{"formula": "CdSn2As2", "sg": "I41/amd", "xc": "r2SCAN", "formation energy from the elements [eV atom⁻¹]": -0.10}